* AlN, Co_Al, charge 0, spin 2, about Cs symmetry, nucleus: Al with 4 N at 1.88 to 1.90 Å, 3.12 Å from the atom with the most spin, mean of 2 alike: HSE06 hybrid DFT ²⁷Al quadrupolar coupling constant 1.44 MHz, asymmetry of the EFG tensor 0.66, local spin population from Voronoi analysis 0.008 electrons, spin-up minus spin-down s occupation in the atom's PAW sphere 0.001 electrons, p contribution to the site's PAW-sphere spin magnetisation 0.002 electrons, integrated d spin density inside the atomic PAW sphere 0.003 electrons
* alpha-Al2O3, Os_Al, charge +2, spin 3/2, about C3 symmetry, nucleus: Al with 6 O at 1.82 to 2.03 Å, 3.6 Å from the atom with the most spin, mean of 3 alike: HSE06 hybrid DFT ²⁷Al quadrupolar coupling constant 3.85 MHz, asymmetry of the EFG tensor 0.07, local spin population from Voronoi analysis 0.005 electrons, spin-up minus spin-down s occupation in the atom's PAW sphere 0.001 electrons, p contribution to the site's PAW-sphere spin magnetisation 0.002 electrons, integrated d spin density inside the atomic PAW sphere 0.001 electrons